## TlFeF₃ (Cmmm)
r²SCAN+U results
volume per atom: 14.6 Å3/atom

## V₅Ga₂C₃ (R3̄m)
DFT (r2SCAN) results
volume per atom: 11.2 Å3/atom